First-principles data

HSE06 gives diffusion of the O self-interstitial along the (-101) twin boundary in monoclinic HfO2 (charge -2) (remark: the same calculation in r2SCAN missed its lab check; no finite-size charge correction; may depend on the cell's width) an Em along [010] of 1.73 eV and a minimum migration barrier over directions, relative to the bulk value of 0.88 eV. r2SCAN gives diffusion of the interstitial O along the metastable form of the Σ5 (310)[001] symmetric tilt grain boundary in θ-CuAl2 (remark: not checked against measurements; metastable, as the host can rebuild around the defect) an Em along [001] of 1.07 eV, an Em along [13̄0] of 2.09 eV, a minimum migration barrier over directions, relative to the bulk value of -0.30 eV and a migration barrier in the easiest direction minus the bulk's, plus the segregation energy of -0.62 eV. optB86b-vdW on r2SCAN geometries predicts that cobalt diffusion via vacancies in NbAl₃ (#139) (substituting for Al, as a complex with a vacant Al site) (remark: not checked against measurements; activation energies built on it missed their lab check) has a barrier to migration parallel to the (001) plane of 1.25 eV, an upper bound on the migration barrier for three-dimensional diffusion of 1.38 eV and an E_saddle,max (solute hops) − E_min (solute–vacancy pair) of 1.25 eV. RPBE gives diffusion of the pair of substitutional Cu and a vacancy on Si sites along the (211) twin boundary in C11b WSi2 (remark: not checked against measurements) an Em along [12̄0] of 1.49 eV and an Em along [215̄] of 1.56 eV. optB86b-vdW on r2SCAN geometries predicts that Na migration by the vacancy mechanism in W2C (P-31m) (on W's site, paired with a vacancy of W) (remark: not checked against measurements; activation energies built on it missed their lab check) has a migration energy for three-dimensional diffusion of 3.51 eV and an E_saddle,max (solute hops) − E_min (solute–vacancy pair) of 3.36 eV. optB86b-vdW on r2SCAN geometries gives chromium diffusion via vacancies in TiSi₂ (#63) (substituting for Ti, with an Ti vacancy partner, cell setting a < c < b) (remark: not checked against measurements; an upper bound; activation energies built on it missed their lab check) an Em along [001] of 4.56 eV, an upper bound on the migration barrier within the (010) plane of 5.06 eV, an upper bound on the migration barrier for three-dimensional diffusion of 6.17 eV and an E_saddle,max (solute hops) − E_min (solute–vacancy pair) of 3.29 eV. RPBE predicts that diffusion of the interstitial O along the Σ3 (112)[1-10] symmetric tilt grain boundary in fluorite CoSi2 (remark: not checked against measurements) has an Em along [11̄0] of 0.68 eV, an Em along [111̄] of 1.88 eV, a minimum migration barrier over directions, relative to the bulk value of -0.20 eV and a migration barrier in the easiest direction minus the bulk's, plus the segregation energy of -1.50 eV. HSE06 gives interstitial phosphorus diffusion in cubic Sc₂O₃ (path: the lowest for long-range travel, charge -1) (remark: not checked against measurements) a migration energy of 1.22 eV. RPBE on r2SCAN geometries predicts that Ga migration by the vacancy mechanism in VN (P-6m2) (on N's site, paired with a vacancy of N) (remark: not checked against measurements; a structure wasn't relaxed in its final electronic state; an upper bound; activation energies built on it missed their lab check) has a barrier to migration parallel to the (001) plane of 3.05 eV, an upper bound on the migration barrier for three-dimensional diffusion of 3.99 eV and an E_saddle,max (solute hops) − E_min (solute–vacancy pair) of 1.05 eV. optB86b-vdW on r2SCAN geometries predicts that platinum diffusion via vacancies in HfB₂ (#191) (substituting for Hf, as a complex with a vacant Hf site) (remark: not checked against measurements; an upper bound; activation energies built on it missed their lab check) has a barrier to migration parallel to the (001) plane of 4.81 eV, an upper bound on the migration barrier for three-dimensional diffusion of 8.51 eV and an E_saddle,max (solute hops) − E_min (solute–vacancy pair) of 1.10 eV. RPBE on r2SCAN geometries gives titanium diffusion via vacancies in TaB₂ (#191) (substituting for Ta, as a complex with a vacant Ta site) (remark: not checked against measurements; activation energies built on it missed their lab check) a barrier to migration parallel to the (001) plane of 6.05 eV, an upper bound on the migration barrier for three-dimensional diffusion of 8.02 eV and an E_saddle,max (solute hops) − E_min (solute–vacancy pair) of 4.97 eV. r2SCAN gives silver diffusion via vacancies in Nb (#229) (substituting for Nb, as a complex with a vacant Nb site) (remark: not checked against measurements) a migration energy for three-dimensional diffusion of 0.93 eV, an E_saddle,max (solute hops) − E_min (solute–vacancy pair) of 0.93 eV and an Eb(solute–vacancy), with Eb > 0 for attraction of 0.22 eV. optB86b-vdW on r2SCAN geometries gives calcium diffusion via vacancies in RuTi (#221) (begun from Ca on an Ru site and an Ru vacancy, lowest pair configuration with Ca relocated to an Ti site) (remark: not checked against measurements; a structure wasn't relaxed in its final electronic state; an upper bound; activation energies built on it missed their lab check) a migration energy for three-dimensional diffusion of 4.04 eV and an E_saddle,max (solute hops) − E_min (solute–vacancy pair) of 1.27 eV. PBEsol on r2SCAN geometries gives Y migration by the vacancy mechanism in NiAl (Pm-3m) (on Al's site, paired with a vacancy of Al) (remark: not checked against measurements; activation energies built on it missed their lab check) a migration energy for three-dimensional diffusion of 2.41 eV and an E_saddle,max (solute hops) − E_min (solute–vacancy pair) of 2.41 eV. PBEsol gives diffusion of the pair of substitutional Cl and a vacancy on Si sites along the coincidence interface of tetragonal MoSi2(110) with N-terminated TiN(111) (matched at 4:9 surface cells, rotated by 0.1°, TiN strained by 0.9% and 0.6%) (remark: the same calculation in r2SCAN missed its lab check; an idealized interface) an Em along [1̄11] of 2.58 eV, a migration barrier in the plane, perpendicular to [1̄11] of 2.58 eV, a minimum migration barrier over directions, relative to the bulk value of 1.17 eV and a migration barrier in the easiest direction minus the bulk's, plus the segregation energy of -1.51 eV. PBEsol gives interstitial bromine diffusion in anatase TiO₂ (#141) (path: the lowest for long-range travel within one plane, charge -1) (remark: not checked against measurements) a migration energy of 0.75 eV, a migration volume ΔVm = ∂Em/∂P of -5.4 Å³, a rate of change of the diffusion barrier with equibiaxial tensile strain in the (001) plane of -83 meV/%, a smallest signed change in migration barrier per unit tensile strain over all orientations, uniaxial stress along [100] of -92 meV/% and a maximum strain derivative of the migration barrier over orientations, uniaxial stress along [100] (tensile strain positive) of 23 meV/%. r2SCAN predicts that iron diffusion via vacancies in RuSi (#221) (substituting for Si, as a complex with a vacant Si site) (remark: not checked against measurements; activation energies built on it missed their lab check) has a migration energy for three-dimensional diffusion of 3.19 eV and an E_saddle,max (solute hops) − E_min (solute–vacancy pair) of 3.19 eV. RPBE on r2SCAN geometries gives Co migration by the vacancy mechanism in Mo3Si (Pm-3n) (on Mo's site, paired with a vacancy of Mo) (remark: not checked against measurements; an upper bound; activation energies built on it missed their lab check) a migration energy for three-dimensional diffusion of 1.94 eV and an E_saddle,max (solute hops) − E_min (solute–vacancy pair) of 1.16 eV. PBEsol predicts that Au migration by the interstitial mechanism in rutile SnO2 (P42/mnm) (path: the lowest for long-range travel along one line, charge +1) (remark: not checked against measurements) has a migration energy of 0.22 eV, a migration volume ΔVm = ∂Em/∂P of -3.0 Å³, a rate of change of the diffusion barrier with equibiaxial tensile strain in the (001) plane of 68 meV/% and a dE_m/dε (uniaxial stress ∥ [100], tensile ε > 0) of 13 meV/%. RPBE on r2SCAN geometries predicts that rhodium diffusion via vacancies in AuAl₂ (#225) (substituting for Al, as a complex with a vacant Al site) (remark: not checked against measurements; activation energies built on it missed their lab check) has a migration energy for three-dimensional diffusion of 1.88 eV and an E_saddle,max (solute hops) − E_min (solute–vacancy pair) of 1.88 eV. PBEsol predicts that diffusion of the pair of substitutional Si and a vacancy on Rh sites along the Σ5 (310)[001] symmetric tilt grain boundary in CsCl-type RhAl (remark: not checked against measurements; a path might leave an antisite behind) has an Em along [13̄0] of 4.75 eV, a minimum migration barrier over directions, relative to the bulk value of -1.96 eV and a migration barrier in the easiest direction minus the bulk's, plus the segregation energy of -4.43 eV. HSE06 predicts that B migration by the interstitial mechanism in Si2N2O (Cmc21) (path: the lowest for long-range travel along one line, charge +3) (remark: not checked against measurements) has a migration energy of 1.67 eV. RPBE on r2SCAN geometries predicts that yttrium diffusion via vacancies in MoSi₂ (#139) (substituting for Mo, as a complex with a vacant Mo site) (remark: not checked against measurements; an upper bound; activation energies built on it missed their lab check) has a barrier to migration parallel to the (001) plane of 5.33 eV, an upper bound on the migration barrier for three-dimensional diffusion of 8.04 eV and an E_saddle,max (solute hops) − E_min (solute–vacancy pair) of 5.33 eV. PBEsol on r2SCAN geometries predicts that nickel diffusion via vacancies in Hf (#194) (substituting for Hf, as a complex with a vacant Hf site) (remark: not checked against measurements) has a barrier to migration parallel to the (001) plane of 0.71 eV, an upper bound on the migration barrier for three-dimensional diffusion of 0.78 eV, an E_saddle,max (solute hops) − E_min (solute–vacancy pair) of 0.71 eV and an Eb(solute–vacancy), with Eb > 0 for attraction of 0.09 eV.